## ordered Sn₀.₂₅Si₀.₇₅ in Pm, #6
DFT-PBEsol results
mean density of states in a window of roughly ±0.4 eV centred on EF: 0.150 states/eV per atom

## SnHfS₂Te₂ in P2/m, #10, sheet, 2L
r2SCAN+rVV10 results
remark: doubtful
work function: 5.47 eV

## CuAu-ordered CuInS2 in P-4m2, Ti substituting for In, 1 in 8
r2SCAN+D3(BJ) results
ΔE_sub: -1.32 eV

## Sc₄AsSe₃ in Cmmm, #65
rMS-RPBEl results
mean density of states in a window of roughly ±0.4 eV centred on EF: 0.499 states/eV per atom

## AlIn₂N₂P in Pm, #6, Se dopant on a P site (next to 4 In), 1-in-4 replacement
SCAN+rVV10 results
remark: doubtful: it includes the strain energy of another functional's geometry
ΔE_sub: -0.02 eV

## Ta2VC2Si in I4mm, neutral Si vacancy, 30-atom cell
DFT (r2SCAN) results
average outward breathing displacement of the defect's nearest neighbours: -0.023 Å
largest atomic shift in the host crystal: 0.087 Å

## Co₃MnSe₄ in P4̄3m, #215, Fe dopant on a Mn site, 1-in-4 replacement
AM05 results
mean density of states in a window of roughly ±0.4 eV centred on EF: 0.927 states/eV per atom
spin polarisation in the vicinity of the Fermi level: -6.31 %
largest local spin magnetic moment μ_spin: 1.094 Bohr magnetons

## ordered Cd₀.₆Zn₀.₄S₀.₂Se₀.₈ in R3m, #160
DFT (r2SCAN) results
cell volume per atom: 25.6 Å³ per atom